According to rev-vdW-DF2, triclinic NiSeS5F2 (P1) has a mass per unit volume of 3.226 g/cm3, an average nearest-neighbor distance ⟨dNN⟩ of 2.008 angstrom, a b of 6.907 angstrom, a unit cell dimension c of 6.938 angstrom, an average bond length from S to its 2 closest atoms of 2.128 angstrom and an average bond length from Se to its 2 closest atoms of 2.255 angstrom. At the DFT-r2SCAN level, NbV3Au2 (Amm2) shows a mass per unit volume of 11.51 g/cm3, an average nearest-neighbor distance ⟨dNN⟩ of 2.655 angstrom, an a-axis length of 3.366 angstrom, a b of 4.175 angstrom, a unit cell dimension c of 13.13 angstrom and an average bond length from Nb to its 12 closest atoms of 2.821 angstrom. According to DFT-HSE06, LaLu5Nb2O14 (C2/m) has a mass per unit volume of 8.294 g/cm3, an average nearest-neighbor distance ⟨dNN⟩ of 2.071 angstrom, an a-axis length of 7.333 angstrom, a b of 10.44 angstrom, a unit cell dimension c of 7.449 angstrom and a β angle of the conventional unit cell of 90.04 deg. At the DFT-PBEsol level, monoclinic Th4PNAs2O2 (Pm) shows a mass per unit volume of 9.086 g/cm3, an average nearest-neighbor distance ⟨dNN⟩ of 2.530 angstrom, an a-axis length of 6.911 angstrom, a b of 4.175 angstrom, a unit cell dimension c of 7.315 angstrom and a β angle of the conventional unit cell of 90.06 deg. At the DFT-PBEsol level, ZrNbFe2Co2 (Imm2) shows a mass per unit volume of 8.891 g/cm3, an average nearest-neighbor distance ⟨dNN⟩ of 2.505 angstrom, an a-axis length of 4.724 angstrom, a b of 4.841 angstrom, a unit cell dimension c of 6.757 angstrom and an average bond length from Co to its 6 closest atoms of 2.400 angstrom. According to DFT-r2SCAN, monoclinic InAl2P3 (C2/m) has a mass per unit volume of 3.217 g/cm3, an average nearest-neighbor distance ⟨dNN⟩ of 2.325 angstrom, an a-axis length of 13.53 angstrom, a b of 3.942 angstrom, a unit cell dimension c of 11.33 angstrom and a β angle of the conventional unit cell of 116.6 deg. According to DFT-PBEsol, tetragonal Mg2HgZnSe4 (I-4) has a mass per unit volume of 5.072 g/cm3, an average nearest-neighbor distance ⟨dNN⟩ of 2.505 angstrom, an a-axis length of 5.900 angstrom, a unit cell dimension c of 11.86 angstrom, an average bond length from Hg to its 4 closest atoms of 2.657 angstrom and an average bond length from Mg to its 4 closest atoms of 2.569 angstrom. At the DFT-PBEsol level, Ba2ZnAgPb2 (C2/m) shows a mass per unit volume of 7.417 g/cm3, an average nearest-neighbor distance ⟨dNN⟩ of 3.037 angstrom, an a-axis length of 21.11 angstrom, a b of 4.763 angstrom, a unit cell dimension c of 8.358 angstrom and a β angle of the conventional unit cell of 113.2 deg.